Relaxed structures from a DFT study of these cases:
- an O vacancy with added N near the interface of amorphous Al2O3 on amorphous InGaZnO4
- an O vacancy near the interface of amorphous Al2O3 on amorphous InGaZnO4

They can include metastable forms and reference structures, such as a clean host or a free molecule. Learned potentials proposed many of the starting structures, and made any amorphous part.

A periodic cell (Al52Ga20In20NO157Zn20, charge +5), relaxed in r2SCAN:
270
Lattice="11 0 0 0 11 0 0 0 25.6374" pbc="T T T"
O 0.275 9.907 0.219
Ga 8.276 3.668 0.295
O 7.566 9.461 0.269
In 2.581 3.937 0.523
Zn 6.889 0.235 0.599
O 5.681 7.17 0.611
Zn 3.516 0.577 0.664
O 9.058 5.213 1.043
Ga 5.718 5.297 1.044
In 9.433 9.055 1.002
In -0.001 6.113 1.116
In 3.592 7.489 1.063
O 1.42 7.709 1.121
O 5.917 3.19 1.214
O 3.872 5.353 1.4
Zn 10.921 2.918 1.63
O 3.356 9.876 1.627
O 0.423 0.995 1.73
O 3.118 2.202 1.719
O 9.012 2.584 1.656
Zn 1.489 9.643 1.77
O 0.965 4.446 2.225
O 5.899 0.271 2.36
O 9.719 7.48 2.469
Ga 5.768 2.09 2.618
O 8.919 10.448 2.577
O 6.495 5.619 2.795
Zn 8.507 5.789 2.826
Ga 10.451 0.318 3.089
O 4.402 7.755 3.062
In 4.349 9.913 3.444
Ga 2.885 2.132 3.512
Zn 8.732 2.814 3.515
O 0.501 9.75 3.46
O 1.165 6.77 3.727
O 4.647 2.779 3.939
Zn 5.03 4.783 3.871
Ga 10.803 7.99 3.874
O 7.079 1.963 4.021
Ga 1.467 4.938 3.97
In 7.506 10.856 4.051
O 9.451 4.454 4.244
In 6.159 7.389 4.216
Zn 2.974 7.211 4.252
O 3.075 0.486 4.382
O 10.047 1.444 4.49
O 1.697 3.058 4.536
O 6.072 9.485 4.542
O 3.289 5.276 4.59
O 8.093 7.064 4.892
Zn 1.576 10.157 5.048
O 3.059 8.942 5.104
Zn 10.861 3.252 5.3
O 6.345 4.468 5.368
Ga 5.964 2.69 5.554
O 10.703 8.29 5.662
O 0.901 5.013 5.921
In 8.417 5.205 5.864
O 8.457 10.362 5.934
O 5.205 6.94 6.051
Zn 3.715 0.814 6.191
In 2.858 4.262 6.451
O 4.319 2.572 6.603
In 8.804 8.311 6.569
O 0.799 10.844 6.646
In 9.88 0.729 6.65
O 6.988 1.634 6.658
Zn 0.434 6.725 6.685
In 4.003 8.348 6.876
O 9.954 2.81 6.976
O 4.612 10.44 7.141
Zn 5.822 5.597 7.314
O 9.567 6.435 7.358
O 1.848 7.857 7.566
In 6.835 10.763 7.6
O 7.541 4.698 7.65
O 7.255 8.743 7.865
Ga 0.963 9.507 7.9
O 2.172 3.129 8.058
O 4.213 4.846 8.083
In 7.894 2.746 8.289
O 8.586 0.707 8.587
Ga 4.197 2.932 8.61
In 0.254 3.283 8.655
O 10.31 9.252 8.72
Zn 8.512 5.754 8.954
O 4.355 8.425 8.967
Ga 4.14 10.326 9.016
O 0.244 1.254 9.185
O 6.053 2.696 9.209
O 2.209 9.968 9.22
O 3.807 1.163 9.3
O 6.179 6.229 9.383
O 9.363 3.859 9.509
Zn 2.412 7.865 9.56
In 6.44 8.294 9.722
O 5.949 10.499 9.679
Zn 1.971 0.844 9.831
In 9.848 0.12 10.145
Ga 4.702 5.364 10.063
Ga 10.176 8.059 10.173
O 8.544 7.171 10.294
O 3.981 3.68 10.427
Zn 5.567 1.39 10.458
O 0.73 7.178 10.468
O 3.318 6.517 10.672
O 0.862 4.058 10.856
O 10.075 9.479 11.418
Ga 2.537 3.277 11.462
In 9.901 3.496 11.466
O 2.184 1.509 11.662
O 3.34 9.295 11.848
Zn 7.55 6.32 11.861
O 10.247 1.459 11.952
In 1.549 5.95 11.951
O 5.529 5.93 12.011
Ga 4.317 7.508 11.951
O 5.904 8.546 11.961
O 7.976 10.91 12.043
N 7.731 1.06 12.166
O 5.077 1.167 12.278
O 8.435 4.596 12.386
Zn 4.878 10.287 12.48
Ga 0.886 1.141 12.873
O 2.729 4.414 12.871
Ga 9.777 8.873 13.129
O 8.271 7.765 13.186
Ga 2.16 8.999 13.241
Zn 4.51 4.901 13.337
O 3.127 7.191 13.345
O 0.476 8.03 13.411
O 7.753 1.508 13.492
O 0.107 5.403 13.559
Ga 5.774 1.968 13.701
O 6.089 3.728 13.824
Ga 6.678 8.44 13.796
O 1.309 10.633 13.803
Al 7.791 4.251 13.977
O 6.129 10.167 14.118
O 0.701 2.404 14.191
Al 10.894 3.927 14.441
O 9.517 9.889 14.637
Al 0.414 6.775 14.681
O 9.192 3.473 14.851
In 9.268 0.905 15.03
O 7.437 5.648 14.985
O 2.998 9.129 14.972
Al 3.553 7.421 15.244
O 5.652 7.586 15.19
O 4.128 5.624 15.271
O 5.292 1.463 15.403
O 1.894 6.587 15.545
Al 1.867 10.347 15.58
Al 6.075 10.889 15.721
O 3 3.297 15.772
Al 5.8 5.728 15.828
O 10.103 7.139 15.757
O 0.585 4.169 16.042
Al 2.489 4.966 16.019
Al 1.343 2.421 16.074
O 2.179 0.911 16.219
Al 8.483 6.483 16.219
Al 9.795 8.907 16.209
O 7.723 0.236 16.288
O 8.096 8.286 16.324
O 0.444 9.596 16.351
O 10.475 1.799 16.477
Al 4.519 2.729 16.465
O 5.688 4.089 16.719
Al 9.587 3.375 16.814
O 5.414 9.701 16.804
Al 6.452 8.235 16.945
O 8.803 4.981 17.15
O 3.85 7.584 17.225
O 7.933 2.666 17.32
O 6.686 6.388 17.31
Al 7.169 4.207 17.673
O 2.682 10.105 17.65
O 2.474 5.133 17.785
Al 7.783 1.021 17.889
O 4.212 1.888 17.948
Al 4.109 9.213 17.876
O 1.463 2.507 18.015
Al 2.568 0.962 18.144
Al 0.966 9.519 18.067
Al 2.689 6.782 18.339
O 10.115 9.021 18.442
O 10.214 3.395 18.531
O 1.32 7.86 18.499
Al 1.137 4.229 18.643
O 6.352 0.427 18.669
Al 10.836 1.706 18.737
O 6.685 8.447 18.714
O 0.829 0.142 18.812
O 9.275 0.713 18.755
O 0.06 5.638 18.82
Al 9.401 4.965 19.234
Al 7.158 6.744 19.165
O 8.906 6.762 19.215
Al 10.666 7.339 19.217
O 7.406 4.694 19.339
Al 5.016 1.437 19.521
O 4.489 9.256 19.637
Al 9.433 10.187 19.649
Al 6.306 9.89 19.839
O 3.262 0.79 19.892
O 3.412 6.665 19.937
O 1.855 4.176 20.324
O 5.897 6.329 20.336
O 5.93 2.741 20.443
O 0.43 1.852 20.462
O 7.946 10.106 20.502
Al 0.955 0.124 20.72
Al 6.089 4.567 20.818
Al 4.8 7.693 20.759
O 2.006 9.663 20.803
O 5.5 0.285 20.913
O 9.724 4.676 20.948
O 0.061 7.397 20.945
Al 3.695 10.361 20.982
Al 2.911 5.413 21.073
O 10.419 10.291 21.056
Al 1.278 2.947 21.491
O 6.168 8.719 21.451
O 4.339 4.522 21.651
Al 6.559 1.613 21.821
Al 0.021 5.731 21.82
Al 1.611 8.108 21.753
O 3.579 8.23 21.994
O 1.787 6.242 22.146
Al 7.555 9.568 22.149
O 8.227 2.304 22.223
O 7.15 4.819 22.301
Al 8.824 4.143 22.394
O 0.98 0.399 22.522
O 2.665 2.417 22.515
O 0.421 3.947 22.626
O 3.814 10.871 22.778
Al 4.109 3.332 22.948
Al 10.575 10.19 22.862
O 6.969 0.074 23.006
O 9.033 9.038 22.994
O 5.574 2.352 23.136
O 9.776 5.889 23.111
O 0.734 8.798 23.25
Al 2.434 0.816 23.309
O 5.011 6.429 23.562
Al 4.147 7.91 23.621
Al 6.56 5.743 23.704
Al 5.317 10.824 23.73
Al 8.683 1.677 23.836
Al 9.275 7.422 23.763
O 9.98 0.498 24.173
O 9.287 3.496 24.183
O 7.577 7.134 24.208
O 5.375 9.116 24.232
Al 0.072 3.936 24.322
O 4.055 3.456 24.722
O 2.843 8.065 24.766
O 2.116 0.563 24.978
Al 5.71 2.632 25.029
Al 1.055 8.377 24.983
O 6.671 4.575 25.093
O 5.173 0.797 25.236
O 7.492 1.921 25.161
O 1.036 5.121 25.201
O 10.285 7.632 25.218
Al 6.562 8.217 25.19
O 0.521 2.586 25.366
Al 0.406 0.754 25.49

A periodic cell (Al52Ga20In20NO157Zn20, charge +4, net moment 1 μB), relaxed in r2SCAN:
270
Lattice="11 0 0 0 11 0 0 0 25.6374" pbc="T T T"
O 7.559 9.46 0.244
O 0.289 9.91 0.218
Ga 8.293 3.676 0.289
In 2.581 3.912 0.503
Zn 6.905 0.238 0.606
O 5.689 7.167 0.639
Zn 3.546 0.544 0.667
Ga 5.711 5.28 1.041
In 9.426 9.063 0.969
O 9.047 5.22 1.071
In 10.989 6.117 1.137
In 3.585 7.467 1.066
O 1.416 7.705 1.132
O 5.89 3.183 1.202
O 3.863 5.331 1.394
O 9.017 2.584 1.645
Zn 10.914 2.915 1.63
O 3.316 9.86 1.632
O 0.425 0.993 1.733
O 3.125 2.18 1.719
Zn 1.451 9.627 1.803
O 0.95 4.432 2.219
O 5.823 0.256 2.331
O 9.657 7.504 2.456
O 8.844 10.495 2.493
Ga 5.664 2.079 2.59
O 6.441 5.596 2.808
Zn 8.452 5.813 2.838
Ga 10.378 0.331 3.045
O 4.314 7.723 3.079
Ga 2.792 2.106 3.501
Zn 8.645 2.823 3.487
O 0.404 9.752 3.462
In 4.238 9.885 3.474
O 1.059 6.746 3.713
O 4.557 2.751 3.934
Zn 4.93 4.771 3.851
Ga 10.719 7.987 3.884
O 6.998 1.961 3.97
Ga 1.384 4.911 3.973
In 7.398 10.841 3.969
In 6.071 7.37 4.228
O 9.366 4.435 4.265
Zn 2.875 7.175 4.254
O 2.948 0.456 4.371
O 9.966 1.448 4.448
O 1.6 3.022 4.531
O 5.972 9.475 4.532
O 3.192 5.244 4.585
O 8.015 7.036 4.867
O 2.931 8.913 5.099
Zn 1.453 10.141 5.081
Zn 10.767 3.253 5.35
O 6.222 4.443 5.365
Ga 5.839 2.659 5.53
O 10.622 8.272 5.674
O 8.346 10.28 5.81
O 0.806 4.986 5.902
In 8.276 5.176 5.858
O 5.102 6.918 6.047
Zn 3.545 0.786 6.199
In 9.709 0.685 6.507
In 2.727 4.182 6.453
O 6.894 1.585 6.577
O 4.199 2.513 6.588
In 8.713 8.277 6.575
Zn 0.325 6.678 6.69
O 0.658 10.842 6.683
In 3.881 8.306 6.879
O 9.903 2.72 7.016
O 4.444 10.408 7.132
Zn 5.671 5.536 7.326
O 9.459 6.381 7.343
In 6.664 10.724 7.52
O 7.431 4.626 7.645
O 1.734 7.826 7.555
O 7.124 8.718 7.812
Ga 0.818 9.451 7.885
O 1.999 2.991 8.036
O 4.043 4.763 8.028
In 7.8 2.674 8.268
O 8.503 0.617 8.392
Ga 4.059 2.869 8.62
O 10.136 9.154 8.642
In 0.136 3.184 8.769
Zn 8.452 5.62 8.958
O 4.2 8.425 8.968
Ga 3.987 10.319 9.027
O 5.928 2.563 9.122
O 2.007 9.944 9.241
O 3.608 1.117 9.342
O 5.984 6.208 9.273
O 9.235 3.766 9.555
Zn 2.301 7.829 9.559
O 5.836 10.461 9.601
In 6.329 8.244 9.681
O 10.934 1.377 9.879
Zn 1.775 0.735 10.02
Ga 10.047 7.943 10.106
In 9.502 10.923 10.059
Ga 4.623 5.349 10.154
O 8.402 7.095 10.222
O 3.886 3.663 10.396
O 0.601 7.059 10.352
Zn 5.514 1.317 10.455
O 3.222 6.535 10.716
O 0.753 3.943 10.94
O 9.958 9.363 11.333
O 7.918 0.481 11.502
In 9.765 3.143 11.522
Ga 2.496 3.244 11.515
O 2.192 1.481 11.76
N 7.934 1.702 11.9
In 1.414 5.873 11.872
O 5.501 5.908 11.925
Zn 7.576 6.244 11.879
Ga 4.301 7.534 11.943
O 5.923 8.524 11.911
O 3.371 9.33 11.857
O 5.014 1.204 12.268
O 8.5 4.589 12.396
Zn 4.961 10.31 12.461
O 10.277 1.448 12.794
O 2.748 4.49 12.812
Ga 1.069 1.179 13.142
Ga 9.827 8.824 13.075
O 8.306 7.721 13.153
O 7.721 1.774 13.344
Ga 2.278 9.024 13.328
Zn 4.505 4.954 13.37
O 3.279 7.249 13.431
O 0.577 8.043 13.361
Ga 5.832 2.021 13.625
O 0.191 5.443 13.593
Ga 6.728 8.431 13.749
O 6.08 3.808 13.854
Al 7.852 4.207 13.973
O 1.459 10.624 13.955
O 6.213 10.159 14.06
O 1.101 2.597 14.285
Al 0.035 3.958 14.468
O 9.584 9.903 14.523
In 9.365 1.014 14.743
Al 0.536 6.81 14.673
O 9.32 3.528 14.851
O 7.535 5.629 14.993
O 3.115 9.142 15.065
O 5.758 7.594 15.191
O 5.377 1.481 15.349
O 4.215 5.647 15.318
Al 3.673 7.44 15.279
O 1.989 6.628 15.584
Al 6.185 10.917 15.648
O 10.179 7.18 15.687
Al 1.988 10.342 15.716
Al 5.904 5.713 15.823
O 3.113 3.349 15.852
Al 9.855 8.959 16.04
O 7.849 0.303 16.15
Al 1.456 2.466 16.11
O 0.657 4.234 16.117
Al 2.576 5.004 16.072
Al 8.585 6.495 16.201
O 2.288 0.946 16.276
O 8.197 8.313 16.33
O 10.57 1.816 16.391
Al 4.637 2.732 16.448
O 0.477 9.614 16.394
O 5.795 4.094 16.733
Al 9.702 3.387 16.78
O 5.52 9.744 16.776
Al 6.54 8.255 16.923
O 8.905 5.01 17.169
O 8.044 2.687 17.302
O 6.777 6.413 17.305
O 3.966 7.604 17.257
O 2.733 10.094 17.643
Al 7.279 4.212 17.667
Al 7.912 1.019 17.788
O 2.552 5.173 17.834
Al 4.203 9.253 17.849
O 4.325 1.885 17.932
O 1.549 2.533 18.049
Al 0.989 9.522 18.116
Al 2.655 0.993 18.152
Al 2.776 6.824 18.357
O 10.3 3.409 18.526
O 1.399 7.873 18.536
O 6.49 0.447 18.642
Al 1.19 4.262 18.639
O 10.224 9.035 18.597
O 9.365 0.718 18.732
Al 10.92 1.722 18.731
O 6.755 8.472 18.703
O 0.92 0.165 18.839
O 0.121 5.668 18.853
Al 7.225 6.764 19.149
Al 9.469 4.982 19.226
O 7.47 4.703 19.338
O 8.965 6.776 19.254
Al 10.725 7.366 19.26
Al 5.132 1.453 19.486
O 4.559 9.289 19.628
Al 9.494 10.226 19.683
Al 6.389 9.917 19.816
O 3.361 0.819 19.878
O 3.482 6.692 19.96
O 1.899 4.206 20.34
O 5.966 6.354 20.332
O 5.995 2.762 20.445
O 0.48 1.869 20.477
O 8.004 10.131 20.524
Al 0.998 0.146 20.745
Al 6.155 4.587 20.797
Al 4.862 7.719 20.755
O 2.068 9.698 20.831
O 5.586 0.306 20.892
O 9.782 4.677 20.951
O 0.12 7.409 20.99
Al 3.762 10.401 20.959
Al 2.967 5.435 21.077
O 10.459 10.338 21.102
Al 1.326 2.971 21.492
O 6.218 8.738 21.462
O 4.399 4.543 21.648
Al 6.606 1.631 21.815
Al 0.078 5.736 21.829
Al 1.671 8.125 21.769
O 3.63 8.231 22.003
O 8.273 2.312 22.231
O 1.849 6.248 22.171
Al 7.603 9.584 22.155
O 7.198 4.827 22.301
Al 8.873 4.15 22.388
O 2.714 2.428 22.508
O 1.024 0.419 22.552
O 0.465 3.953 22.642
O 3.873 10.896 22.76
Al 4.156 3.346 22.931
Al 10.622 10.205 22.885
O 7.014 0.084 23.024
O 9.072 9.044 23.012
O 5.619 2.368 23.133
O 9.815 5.886 23.116
Al 2.49 0.831 23.311
O 0.78 8.814 23.266
O 5.045 6.424 23.606
Al 4.166 7.896 23.629
Al 6.595 5.734 23.705
Al 5.359 10.815 23.729
Al 8.701 1.674 23.843
Al 9.3 7.419 23.758
O 10.01 0.51 24.192
O 9.317 3.498 24.199
O 7.605 7.127 24.217
O 5.382 9.111 24.24
Al 0.096 3.946 24.33
O 4.073 3.457 24.708
O 2.858 8.044 24.776
O 2.154 0.565 24.98
Al 5.725 2.628 25.021
Al 1.072 8.372 24.993
O 6.694 4.572 25.099
O 5.191 0.795 25.227
O 7.508 1.924 25.166
O 1.039 5.136 25.218
O 10.301 7.631 25.218
Al 6.563 8.197 25.19
O 0.573 2.597 25.373
Al 0.443 0.757 25.487

A periodic cell (Al52Ga20In20NO157Zn20, charge +5), relaxed in r2SCAN:
270
Lattice="11 0 0 0 11 0 0 0 25.6374" pbc="T T T"
O 7.551 9.462 0.246
O 0.283 9.91 0.217
Ga 8.292 3.676 0.283
In 2.582 3.912 0.5
Zn 6.903 0.243 0.595
O 5.68 7.166 0.637
Zn 3.543 0.54 0.655
Ga 5.709 5.279 1.036
In 9.42 9.063 0.96
O 9.046 5.218 1.069
In 10.985 6.117 1.131
In 3.577 7.46 1.061
O 1.41 7.704 1.137
O 5.895 3.186 1.201
O 3.863 5.324 1.41
O 9.02 2.579 1.636
Zn 10.914 2.919 1.622
O 3.308 9.861 1.626
O 0.433 0.997 1.731
O 3.14 2.178 1.718
Zn 1.445 9.628 1.799
O 0.95 4.434 2.221
O 5.814 0.257 2.326
O 9.652 7.509 2.455
O 8.839 10.496 2.487
Ga 5.641 2.08 2.582
O 6.437 5.599 2.807
Zn 8.446 5.824 2.825
Ga 10.372 0.337 3.029
O 4.296 7.723 3.077
Ga 2.781 2.108 3.494
Zn 8.624 2.827 3.468
O 0.398 9.759 3.463
In 4.232 9.886 3.462
O 1.039 6.746 3.734
Zn 4.911 4.774 3.83
O 4.547 2.755 3.938
Ga 10.708 7.999 3.882
In 7.38 10.837 3.944
O 6.984 1.962 3.968
Ga 1.378 4.913 3.974
Zn 2.853 7.188 4.245
In 6.059 7.366 4.208
O 9.357 4.428 4.26
O 2.946 0.461 4.37
O 9.961 1.453 4.435
O 1.601 3.025 4.537
O 5.961 9.471 4.526
O 3.184 5.257 4.595
O 8.006 7.036 4.852
O 2.918 8.921 5.104
Zn 1.45 10.166 5.071
Zn 10.753 3.255 5.327
O 6.206 4.453 5.364
Ga 5.841 2.665 5.516
O 10.609 8.283 5.679
In 8.263 5.174 5.842
O 8.314 10.281 5.803
O 0.796 4.977 5.914
O 5.126 6.933 6.053
Zn 3.566 0.791 6.181
In 2.723 4.185 6.446
In 9.69 0.685 6.464
In 8.684 8.269 6.541
O 6.887 1.595 6.584
O 4.2 2.522 6.594
Zn 0.308 6.676 6.672
O 0.634 10.84 6.684
In 3.879 8.303 6.865
O 9.894 2.711 7.006
O 4.449 10.411 7.13
Zn 5.673 5.532 7.307
O 9.441 6.388 7.33
In 6.658 10.726 7.508
O 7.43 4.625 7.638
O 1.733 7.809 7.56
O 7.155 8.737 7.842
Ga 0.829 9.434 7.859
O 2.002 2.999 8.045
O 4.045 4.776 8.04
In 7.799 2.679 8.26
O 8.502 0.62 8.39
Ga 4.059 2.884 8.602
In 0.125 3.193 8.728
O 10.171 9.139 8.682
Zn 8.435 5.641 8.943
O 4.194 8.421 8.959
Ga 3.974 10.312 9.014
O 5.934 2.583 9.136
O 2.002 9.967 9.223
O 3.607 1.124 9.332
O 6.009 6.21 9.277
O 9.242 3.773 9.552
Zn 2.307 7.814 9.555
O 5.82 10.466 9.612
In 6.32 8.248 9.682
O 10.915 1.426 9.944
Zn 1.772 0.754 10.006
In 9.582 10.869 9.951
Ga 4.633 5.34 10.126
O 8.425 7.081 10.246
Ga 10.061 7.937 10.162
Zn 5.413 1.327 10.417
O 3.903 3.651 10.401
O 0.633 7.099 10.424
O 3.246 6.52 10.708
O 0.78 3.988 10.942
O 9.919 9.397 11.365
O 7.876 0.39 11.54
In 9.847 3.184 11.498
Ga 2.496 3.264 11.505
O 2.175 1.499 11.753
In 1.464 5.908 11.934
O 5.518 5.894 11.936
Zn 7.582 6.23 11.877
Ga 4.308 7.518 11.941
O 5.927 8.512 11.919
O 3.369 9.318 11.852
N 8.094 1.497 12.01
O 5.023 1.175 12.252
O 8.501 4.539 12.389
Zn 4.963 10.277 12.463
O 10.235 1.472 12.849
O 2.766 4.468 12.838
Ga 1.063 1.18 13.136
Ga 9.825 8.829 13.115
O 7.687 1.671 13.243
O 8.316 7.714 13.165
Ga 2.268 9.021 13.319
Zn 4.525 4.955 13.371
O 3.245 7.227 13.409
O 0.565 8.044 13.385
Ga 5.73 2.021 13.633
O 0.182 5.444 13.615
O 6.123 3.765 13.84
Ga 6.736 8.421 13.763
O 1.457 10.628 13.947
Al 7.872 4.229 13.989
O 6.224 10.158 14.059
O 1.077 2.58 14.299
Al 0.026 3.953 14.481
O 9.588 9.894 14.578
Al 0.523 6.813 14.704
In 9.455 0.983 14.858
O 9.307 3.488 14.859
O 7.534 5.641 14.992
O 3.131 9.143 15.036
O 5.75 7.593 15.189
O 4.221 5.644 15.302
Al 3.673 7.44 15.273
O 5.367 1.476 15.353
O 1.994 6.63 15.584
Al 6.194 10.913 15.65
O 10.184 7.178 15.739
Al 2.015 10.345 15.711
O 3.12 3.355 15.843
Al 5.902 5.726 15.834
Al 1.473 2.474 16.126
O 0.654 4.231 16.122
Al 2.581 5.009 16.073
Al 9.869 8.951 16.131
O 7.851 0.332 16.152
Al 8.576 6.503 16.224
O 2.303 0.953 16.269
O 8.187 8.319 16.329
O 10.595 1.822 16.448
O 0.508 9.62 16.382
Al 4.636 2.74 16.464
O 5.8 4.097 16.725
Al 9.705 3.396 16.808
O 5.525 9.744 16.773
Al 6.539 8.257 16.933
O 8.9 5.007 17.166
O 8.048 2.689 17.32
O 6.781 6.416 17.305
O 3.97 7.605 17.251
O 2.752 10.098 17.629
Al 7.277 4.212 17.678
Al 7.904 1.026 17.81
O 2.56 5.175 17.831
O 4.33 1.892 17.939
Al 4.215 9.252 17.857
O 1.563 2.539 18.051
Al 1.014 9.529 18.103
Al 2.663 0.995 18.158
Al 2.781 6.826 18.36
O 10.306 3.413 18.54
O 1.403 7.879 18.529
O 10.209 9.036 18.518
O 6.482 0.442 18.641
Al 1.198 4.265 18.648
O 9.369 0.711 18.725
Al 10.924 1.722 18.728
O 6.751 8.47 18.707
O 0.929 0.165 18.826
O 0.124 5.67 18.837
Al 9.472 4.989 19.232
Al 7.226 6.764 19.162
O 8.97 6.785 19.236
Al 10.731 7.366 19.241
O 7.473 4.715 19.341
Al 5.131 1.454 19.497
O 4.56 9.288 19.63
Al 9.495 10.211 19.663
Al 6.388 9.915 19.826
O 3.365 0.815 19.878
O 3.482 6.694 19.963
O 1.898 4.21 20.343
O 5.965 6.355 20.338
O 6 2.765 20.442
O 0.484 1.865 20.47
O 8.011 10.124 20.516
Al 1.001 0.143 20.737
Al 6.151 4.589 20.806
Al 4.862 7.719 20.764
O 2.07 9.695 20.818
O 5.592 0.308 20.894
O 9.782 4.688 20.95
O 0.121 7.414 20.971
Al 3.761 10.395 20.963
Al 2.965 5.438 21.083
O 10.469 10.314 21.076
Al 1.321 2.971 21.492
O 6.22 8.742 21.461
O 4.397 4.543 21.649
Al 6.611 1.636 21.818
Al 0.076 5.744 21.828
Al 1.669 8.128 21.763
O 3.629 8.241 22.003
O 8.276 2.317 22.228
O 1.844 6.256 22.169
Al 7.607 9.588 22.154
O 7.199 4.83 22.303
Al 8.876 4.157 22.391
O 1.02 0.415 22.541
O 2.708 2.429 22.507
O 0.46 3.956 22.639
O 3.87 10.899 22.757
Al 4.152 3.345 22.931
Al 10.621 10.202 22.872
O 7.017 0.087 23.022
O 9.075 9.046 23.006
O 5.617 2.37 23.13
O 9.813 5.892 23.113
Al 2.484 0.829 23.305
O 0.778 8.814 23.26
O 5.043 6.431 23.597
Al 4.161 7.902 23.63
Al 6.593 5.739 23.703
Al 5.358 10.819 23.725
Al 8.704 1.677 23.84
Al 9.295 7.422 23.757
O 10.012 0.511 24.183
O 9.319 3.502 24.199
O 7.601 7.133 24.218
O 5.376 9.116 24.239
Al 0.098 3.946 24.328
O 4.074 3.461 24.708
O 2.851 8.041 24.776
O 2.149 0.561 24.973
Al 5.725 2.632 25.017
Al 1.067 8.373 24.989
O 6.691 4.575 25.097
O 5.19 0.799 25.224
O 7.507 1.928 25.16
O 1.041 5.137 25.218
O 10.3 7.631 25.216
Al 6.555 8.2 25.189
O 0.577 2.597 25.371
Al 0.44 0.757 25.481
